Calculated properties

optB86b-vdW run on SrIr2P2 [I4/mmm] finished: calculated band gap = 0.00 eV